First-principles data

At the DD-r²SCAN + one-dimensional multiphonon theory with HSE06 coupling level, H at an interstitial site in 4H-SiC (net spin 0 μB at charge +1 and 1 μB at charge 0) (remark: one charge is never the lowest (negative U); one vibration describes it poorly; from an extrapolated curve; other routes probably dominate; such values missed their lab check badly, and real capture can be far faster) shows an electron capture cross section by direct multiphonon emission at 300 K for the defect in charge state +1 of 8.1e-15 cm².
At the HISS + one-dimensional multiphonon theory with HSE06 coupling level, C at an interstitial site adjacent to a substitutional As atom in diamond cubic Si (Fd-3m) (net spin 1 μB at charge 0 and 0 μB at charge -1) (remark: it has rearranged away from the named sites; other routes probably dominate; such values missed their lab check badly, and real capture can be far faster) shows an electron capture cross section by direct multiphonon emission at 300 K for the defect in charge state 0 of 8.2e-16 cm².
According to HSE06 + one-dimensional multiphonon theory, O at an interstitial site adjacent to H at an interstitial site in beta-Si$_3$N$_4$ (P6$_3$/m) (net spin 1 μB at charge 0 and 0 μB at charge -1, in a metastable form at charge -1) (remark: one charge is never the lowest (negative U); from an extrapolated curve; near or past the s-wave limit, so it only shows fast capture; such values missed their lab check badly, and real capture can be far faster) has a hole capture cross-section σ$_p$ at 300 K via direct multiphonon emission, defect charge q = -1 before capture of 5.6e-14 cm², a hole capture cross-section σ$_p$ at 150 K via direct multiphonon emission, defect charge q = -1 before capture of 1.2e-13 cm², a hole capture cross-section σ$_p$ at 450 K via direct multiphonon emission, defect charge q = -1 before capture of 3.5e-14 cm², a direct multiphonon rate coefficient for hole capture at T = 300 K into the defect with initial charge q = -1 of 6.5e-07 cm³/s and a local Arrhenius activation energy of the cross-section for capturing a hole at charge -1, near 300 K of -0.03 eV.
According to HISS + one-dimensional multiphonon theory with HSE06 coupling, N at an interstitial site in monoclinic HfO$_2$ (net spin 0 μB at charge +3 and 1 μB at charge +2) (remark: the host also self-traps holes; the repulsion is overstated; such values missed their lab check badly, and real capture can be far faster) has a hole capture cross-section σ$_p$ at 300 K via direct multiphonon emission, defect charge q = +2 before capture of 1.4e-20 cm².
At the HSE06 + one-dimensional multiphonon theory level, Ga on Zn's site next to a vacancy of O in InGaZnO4 (P2/m) (with its cations ordered, on the O site with 2 Ga + 2 Zn neighbours at a mean 1.99 Å, net spin 1 μB at charge +2 and 0 μB at charge +1, in a metastable form at charge +2) (remark: one charge is never the lowest (negative U); the pair isn't bound at some charges; depends on where the coupling is taken; such values missed their lab check badly, and real capture can be far faster) shows a hole capture cross-section σ$_p$ at 300 K via direct multiphonon emission, defect charge q = +1 before capture of 1.8e-19 cm², a hole capture cross-section σ$_p$ at 150 K via direct multiphonon emission, defect charge q = +1 before capture of 1.4e-20 cm², a hole capture cross-section σ$_p$ at 450 K via direct multiphonon emission, defect charge q = +1 before capture of 5.5e-19 cm², a direct multiphonon rate coefficient for hole capture at T = 300 K into the defect with initial charge q = +1 of 1.4e-12 cm³/s and a local Arrhenius activation energy of the cross-section for capturing a hole at charge +1, near 300 K of 0.08 eV.
At the r²SCAN + one-dimensional multiphonon theory with HSE06 coupling level, Ir on Ga's site in wurtzite GaN (P63mc) (net spin 0 μB at charge +2 and 1 μB at charge +1) (remark: such values missed their lab check badly, and real capture can be far faster) shows a hole capture cross-section σ$_p$ at 300 K via direct multiphonon emission, defect charge q = +1 before capture of 9.1e-18 cm².
According to HSE06 + one-dimensional multiphonon theory, Fe on Si's site in alpha-quartz SiO2 (P3221) (net spin 3 μB at charge +1 and 4 μB at charge 0) (remark: from an extrapolated curve; such values missed their lab check badly, and real capture can be far faster) has a hole capture cross-section σ$_p$ at 300 K via direct multiphonon emission, defect charge q = 0 before capture of 8.2e-16 cm², a hole capture cross-section σ$_p$ at 150 K via direct multiphonon emission, defect charge q = 0 before capture of 1e-15 cm², a hole capture cross-section σ$_p$ at 450 K via direct multiphonon emission, defect charge q = 0 before capture of 7.6e-16 cm², a direct multiphonon rate coefficient for hole capture at T = 300 K into the defect with initial charge q = 0 of 4.7e-09 cm³/s and a local Arrhenius activation energy of the cross-section for capturing a hole at charge 0, near 300 K of -0.01 eV.
According to HSE06 + one-dimensional multiphonon theory, Cr on the In site in bixbyite In$_2$O$_3$ (Ia-3) (on the In site with 6 O neighbours at a mean 2.19 Å, net spin 2 μB at charge +1 and 3 μB at charge 0, in a metastable form at charge 0) (remark: other routes probably dominate; such values missed their lab check badly, and real capture can be far faster) has an electron capture cross section by direct multiphonon emission at 300 K for the defect in charge state +1 of 3.8e-17 cm², an electron capture cross section by direct multiphonon emission at 150 K for the defect in charge state +1 of 8.5e-17 cm², an electron capture cross section by direct multiphonon emission at 450 K for the defect in charge state +1 of 2.2e-17 cm², a direct multiphonon rate coefficient for electron capture at T = 300 K into the defect with initial charge q = +1 of 9.5e-10 cm³/s and an activation energy of the electron capture cross-section near 300 K, charge state +1 of -0.03 eV.
At the HISS + one-dimensional multiphonon theory with HSE06 coupling level, a vacancy of As in zinc-blende GaAs (F-43m) (net spin 0 μB at charge +1 and 1 μB at charge 0) (remark: one charge is never the lowest (negative U); from an extrapolated curve; such values missed their lab check badly, and real capture can be far faster) shows an electron capture cross section by direct multiphonon emission at 300 K for the defect in charge state +1 of 1.2e-14 cm² and a hole capture cross-section σ$_p$ at 300 K via direct multiphonon emission, defect charge q = 0 before capture of 1.3e-23 cm².
According to DD-r²SCAN + one-dimensional multiphonon theory with HSE06 coupling, B at an interstitial site in zinc blende SiGe (an ordered alloy, net spin 1 μB at charge 0 and 0 μB at charge -1, in a metastable form at charge 0) (remark: one charge is never the lowest (negative U); the carrier changes its orbital on the way; from an extrapolated curve; such values missed their lab check badly, and real capture can be far faster) has an electron capture cross section by direct multiphonon emission at 300 K for the defect in charge state 0 of 2.3e-15 cm².
At the HSE06 + one-dimensional multiphonon theory level, As on the O site in monoclinic Ga$_2$O$_3$ (on the O site with 4 Ga neighbours at a mean 2.01 Å, net spin 0 μB at charge +5 and 1 μB at charge +4) (remark: it has rearranged away from the named sites; the same atoms are lower as another defect; one charge is never the lowest (negative U); an unsure charge correction; the carrier changes its orbital on the way; from an extrapolated curve; near or past the s-wave limit, so it only shows fast capture; such values missed their lab check badly, and real capture can be far faster) shows an electron capture cross section by direct multiphonon emission at 300 K for the defect in charge state +5 of 4.3e-13 cm², an electron capture cross section by direct multiphonon emission at 150 K for the defect in charge state +5 of 9.5e-13 cm², an electron capture cross section by direct multiphonon emission at 450 K for the defect in charge state +5 of 2.5e-13 cm², a direct multiphonon rate coefficient for electron capture at T = 300 K into the defect with initial charge q = +5 of 9.6e-06 cm³/s and an activation energy of the electron capture cross-section near 300 K, charge state +5 of -0.03 eV.